Computed values

Task: estimate the r2SCAN+rVV10 result for C17H19ClN2O (No. 2).
Answer: electron effective mass m* 11.00 mₑ

Task: estimate the r2SCAN+U+rVV10 result for Br12 Mn5 Pb1 (No. 12).
Answer: electron effective mass m* 1.80 mₑ

Task: estimate the r2SCAN+rVV10 result for Ge1 S1 (No. 87).
Answer: electron effective mass m* 0.61 mₑ

Task: estimate the DFT (r2SCAN) result for O6 V2 Zn1 (No. 15).
Answer: electron effective mass m* 3.20 mₑ

Task: estimate the DFT (r2SCAN) result for RbNaSb2O4 (C2).
Answer: electron effective mass m* 0.74 mₑ

Q: What does DFT (r2SCAN) give for O5 Ti1 U1 (No. 15)?
A: The electron effective mass m* is 11.00 mₑ.

Q: What does DFT (r2SCAN) give for Cu2 O4 Zn1 (No. 57)?
A: The electron effective mass m* is 0.98 mₑ.

Q: What does DFT (r2SCAN) give for Bi1 Li3 O3 (No. 2)?
A: The electron effective mass m* is 1.70 mₑ.